Simulation summary

Task: estimate the r2SCAN+rVV10 result for the band of the rock of CH3 bonded to Al (5 modes per cell) at the reacting site after the step O-SiMe3* + Al2Me6 → O-Al2Me5* + SiMe4 (earlier: SiMe3(NMe2) binds at O-H and loses NMe2 as HNMe2) on α-cristobalite SiO2(101) with 4.9 single silanols per nm² (1.6 nm² cell) (remark: not checked against measurements; the product may have lower forms; less sure, as it couples to atoms that were held).
Answer: absolute IR intensity A per cell (E-field perpendicular to the surface) 12 km/mol